* hydroxylated α-cristobalite SiO₂(101) (single silanols, 4.9 OH/nm²), band of the Si-O stretch of O bonded to Hf and Si (mixed with the Hf-O stretch of O bonded to Hf and Si; bend of OH bonded to Si; one mode per cell) at the reacting site after the step Si-O-H* + HfCl4 → Si-O-HfCl3* + HCl (earlier: SiCl4 binds at O-H and loses Cl as HCl, then H2O replaces the grafted group's Cl with OH, releasing HCl (three times)), 1.6 nm² supercell: PBEsol (remark: the product may have lower forms) ⟨d⟩ of the stretching bonds 1.641 Å